First-principles data

trigonal Cd2HgZnTe4 [P3m1] / PBEsol (remark: doubtful: the gap is so narrow that the bands may be inverted) / electron effective mass 0.03 m_e
tetragonal Ge2HfO4 [P42/mbc] / r2SCAN / electron effective mass 0.65 m_e
trigonal GaB2P2Sb [P3m1] / r²SCAN+D3(BJ) / electron effective mass 0.33 m_e
rhombohedral ordered Sn0.3Ge0.1Si0.6 [R3m] / HSEsol / electron effective mass 0.26 m_e
orthorhombic MgCd3SeTe3 [Pmm2] / optPBE-vdW / electron effective mass 0.08 m_e
monoclinic Y2SeS2 [C2/m] / r2SCAN / electron effective mass 0.44 m_e
LiTeO3F [C2/m] / HSE06+D3(BJ) / electron effective mass 0.66 m_e
monoclinic CaLuLiS3 [C2/m] / PBEsol / electron effective mass 0.36 m_e
rhombohedral Ba3Mg3Sb2AsH3 [R3] / r²SCAN+D3(BJ) / electron effective mass 0.38 m_e
monoclinic Ca2La2CuAgP4 [Cm] / r²SCAN+rVV10 (remark: doubtful) / electron effective mass 0.59 m_e
trigonal SrMgAsH [P3m1] / PBEsol (remark: doubtful: it relaxed to a cell whose proportions differ from the given one's by over 8%) / electron effective mass 0.33 m_e
monoclinic GaAlNP [Cc] / PBEsol (remark: doubtful) / electron effective mass 0.33 m_e
trigonal Cs2AgIrCl6 [P-3m1] / PBEsol / electron effective mass 1.35 m_e
orthorhombic SrYAuSeTe2 [Cmcm] / HLE16 (remark: doubtful) / electron effective mass 0.81 m_e
monoclinic SrGe2Cl6 [C2/m] / HSE06 / electron effective mass 0.61 m_e
tetragonal Li2TeBr4I2 [I4/m] / HSE06 / electron effective mass 0.36 m_e
tetragonal SnCdZn6Se8 [P-42m] / r2SCAN (remark: doubtful: the gap is so narrow that the bands may be inverted) / electron effective mass 0.27 m_e
rhombohedral CsInO2 [R-3m] / mTASK / electron effective mass 0.35 m_e
tetragonal Rb4TeHI [I4mm] / rMGGAC / electron effective mass 0.62 m_e
Mg2AlNO2 [Cmc21] / MS1 / electron effective mass 0.32 m_e
tetragonal CaZn2SSe2 [I-4m2] / mBEEF / electron effective mass 0.23 m_e
rhombohedral Zn4SSeTe2 [R3m] / r2SCAN / electron effective mass 0.15 m_e
hexagonal KCaSb [P63/mmc] / r2SCAN / electron effective mass 0.44 m_e
rhombohedral Li4SrSb2 [R-3m] / r2SCAN / electron effective mass 0.38 m_e